Computed values

We ran r2SCAN-D4/SMD//B3LYP-D4 on HF2⁻-mediated Si–N bond breaking in the Si(NHSiH3)F2-NHSiH3 cluster model of silicon nitride in water (3 further explicit waters, etchant at 1 mol/L, associative path) (remark: this method missed its lab check; ωB97M-V's Si-N barriers are far below those from measured etch rates) and found that its free energy of activation ΔG_act (25 °C, max. rise from reactants or any prior minimum) is 26.2 kJ mol⁻¹ and its common logarithm of the transition-state theory (TST) rate per bond per second in 1 molar etchant at 25 °C is 8.2.
We ran r2SCAN + defect scattering theory on interstitial Pd in CoSi2 (Fm-3m) (remark: not checked against measurements) and found that its residual resistivity per atomic percent in the dilute limit is 6.93 μΩ cm per at.%.